Simulation summary

DFT-HSE06 gives Re_{Si} in 4H-carborundum (4H polytype, charge +1, spin 1, on the quasi-cubic site of Si, about C3v symmetry, nucleus: C with 3 Si at 1.89 to 1.91 Å and 1 Re at 1.97 Å, 1.97 Å from the atom with the most spin, mean of 3 alike) a ¹³C hyperfine A-tensor eigenvalue closest to zero of -11.2 MHz, a ¹³C hyperfine principal value A_2 (intermediate in magnitude) of -12.3 MHz, an A(¹³C) principal value (largest in magnitude) of -14.9 MHz and a core-polarization contribution to the ¹³C isotropic hyperfine coupling constant of 0.08 MHz. DFT-HSE06 gives a nearest-neighbor O_{C}–O_{C} pair in carbon in No. 227 (charge +1, spin 1/2, about Cs symmetry, nucleus: C with 4 C at 1.49 to 1.55 Å, 1.49 Å from the atom with the most spin) a ¹³C hyperfine A-tensor eigenvalue closest to zero of -22.8 MHz, a ¹³C hyperfine principal value A_2 (intermediate in magnitude) of -24.8 MHz, an A(¹³C) principal value (largest in magnitude) of -26.1 MHz and a core-polarization contribution to the ¹³C isotropic hyperfine coupling constant of 3.37 MHz.